LAK on r2SCAN geometries run on bulk SiGe (F-43m) in which 3.7% of the silicon sites are occupied by phosphorus (impurity density 8.7×10²⁰ cm⁻³), ordered alloy, periodic array of neutral dopants, at the undoped r2SCAN lattice, no spin-orbit coupling (remark: not checked against measurements) finished: Fermi level above the conduction band edge (undoped host with as many electrons in jellium) = 0.252 eV
TASK on r2SCAN geometries run on SiGe (F-43m) with P on 1.56% of the Ge sites (3.7×10²⁰ cm⁻³), ordered alloy, periodic array of neutral dopants, at the undoped r2SCAN lattice, no spin-orbit coupling (remark: not checked against measurements) finished: Fermi level above the conduction band edge (undoped host with as many electrons in jellium) = 0.148 eV
LAK on r2SCAN geometries run on Zr-substituted ZnO (P63mc, Zn-site dopant fraction 1.39%, dopant density 5.9×10²⁰ cm⁻³), periodic array of neutral dopants, at the undoped r2SCAN lattice, no spin-orbit coupling (remark: not checked against measurements) finished: Fermi level above the conduction band edge (undoped host with as many electrons in rigid bands) = 1.181 eV, density of states at the Fermi level (undoped host with as many electrons in rigid bands) = 2e+21 per eV per cm³
r²SCAN run on Si3Ge (P-4m2) doped to a level of 2.5×10²⁰/cm³ by replacing 0.694% of its Si with P, ordered alloy, periodic array of neutral dopants, site beside 4 Si, at the undoped r2SCAN lattice, site symmetry -42m, no spin-orbit coupling (remark: not checked against measurements; another form is close in energy, and other methods may prefer it; the sampled k-points may miss some valleys) finished: Fermi level above the conduction band edge = 0.253 eV
r²SCAN run on InGaZnO4 (R3m) with Si on 6.25% of the Ga sites (7.7×10²⁰ cm⁻³), crystal with Ga and Zn in separate layers, periodic array of neutral dopants, at the undoped r2SCAN lattice, no spin-orbit coupling (remark: not checked against measurements) finished: Fermi level above the conduction band edge (undoped host with as many electrons in jellium) = 1.003 eV
TASK on r2SCAN geometries run on 3C-SiC (F-43m) at a substitutional As doping level of 7.6×10²⁰/cm³ (1.56% of Si sites), periodic array of neutral dopants, at the undoped r2SCAN lattice, no spin-orbit coupling (remark: not checked against measurements) finished: Fermi level above the conduction band edge = 0.446 eV
TASK on r2SCAN geometries run on InGaZnO4 (R3m) with [Hf_Ga] = 7.7×10²⁰ cm⁻³ (6.25% of all Ga sites), crystal with Ga and Zn in separate layers, periodic array of neutral dopants, at the undoped r2SCAN lattice, no spin-orbit coupling (remark: not checked against measurements) finished: Fermi level above the conduction band edge (undoped host with as many electrons in jellium) = 0.925 eV
LAK on r2SCAN geometries run on GaAs (F-43m) with Si on 3.7% of the Ga sites (8.1×10²⁰ cm⁻³), periodic array of neutral dopants, at the undoped r2SCAN lattice, no spin-orbit coupling (remark: not checked against measurements) finished: Fermi level above the conduction band edge (undoped host with as many electrons in rigid bands) = 0.620 eV, density of states at the Fermi level (undoped host with as many electrons in rigid bands) = 5.5e+21 per eV per cm³
HSE06 on r2SCAN geometries run on cubic In2O3 (space group Ia-3) in which Ti replaces 3.12% of the In atoms (9.5×10²⁰ cm⁻³), periodic array of neutral dopants, site beside 6 O, at the undoped r2SCAN lattice, site symmetry 2, no spin-orbit coupling (remark: not checked against measurements; another form is close in energy, and other methods may prefer it) finished: Fermi level above the conduction band edge (undoped host with as many electrons in jellium) = 1.230 eV
r²SCAN run on Cl-doped β-Ga2O3 (C2/m, 5.56% of O sites substituted, 3.2×10²¹ cm⁻³), periodic array of neutral dopants, site beside 3 Ga (1 of them tetrahedral), at the undoped r2SCAN lattice, no spin-orbit coupling (remark: not checked against measurements) finished: Fermi level above the conduction band edge = 1.803 eV
LAK on r2SCAN geometries run on cubic In2O3 (space group Ia-3) in which Sb replaces 3.12% of the In atoms (9.5×10²⁰ cm⁻³), periodic array of neutral dopants, site beside 6 O, at the undoped r2SCAN lattice, site symmetry -3, no spin-orbit coupling (remark: not checked against measurements; another form is close in energy, and other methods may prefer it) finished: Fermi level above the conduction band edge (undoped host with as many electrons in rigid bands) = 1.654 eV, density of states at the Fermi level (undoped host with as many electrons in rigid bands) = 2.4e+21 per eV per cm³
TASK on r2SCAN geometries run on ZnO (P63mc) with La on 6.25% of the Zn sites (2.6×10²¹ cm⁻³), periodic array of neutral dopants, at the undoped r2SCAN lattice, no spin-orbit coupling (remark: not checked against measurements) finished: Fermi level above the conduction band edge (undoped host with as many electrons in rigid bands) = 1.711 eV, density of states at the Fermi level (undoped host with as many electrons in rigid bands) = 3.2e+21 per eV per cm³
r²SCAN run on Al-substituted ZnO (P63mc, Zn-site dopant fraction 1.39%, dopant density 5.9×10²⁰ cm⁻³), periodic array of neutral dopants, at the undoped r2SCAN lattice, no spin-orbit coupling (remark: not checked against measurements) finished: Fermi level above the conduction band edge = 0.864 eV
TASK on r2SCAN geometries run on monoclinic Ga2O3 (β phase, C2/m) with a substitutional Ta density of 6.3×10²⁰/cm³ (1.67% of the Ga lattice sites), periodic array of neutral dopants, site beside 6 O, at the undoped r2SCAN lattice, no spin-orbit coupling (remark: not checked against measurements) finished: Fermi level above the conduction band edge (undoped host with as many electrons in rigid bands) = 0.773 eV, density of states at the Fermi level (undoped host with as many electrons in rigid bands) = 1.4e+21 per eV per cm³
TASK on r2SCAN geometries run on InGaZnO4 (R3m) with [Zr_Ga] = 4.9×10²⁰ cm⁻³ (4% of all Ga sites), crystal with Ga and Zn in separate layers, periodic array of neutral dopants, at the undoped r2SCAN lattice, no spin-orbit coupling (remark: not checked against measurements) finished: Fermi level above the conduction band edge (undoped host with as many electrons in jellium) = 0.718 eV
HSE06 on r2SCAN geometries run on ZnO:Si (P63mc, [Si] = 1.2×10²¹ cm⁻³, 2.78% of Zn sites), periodic array of neutral dopants, at the undoped r2SCAN lattice, no spin-orbit coupling (remark: not checked against measurements) finished: Fermi level above the conduction band edge = 1.725 eV